DFT results

Q: What does PW91 give for SnSi3Ge4 (space group P-4m2)?
A: The formation energy from the elements is 0.07 eV per atom.